## IBrCl2 (P-1)
rVV10 results
hole mass (harmonic mean over directions): 2.450 m_e
shear modulus (Hill average): 6.18 GPa
Young's modulus (Hill average): 16.24 GPa
Poisson's ratio (Hill average): 0.313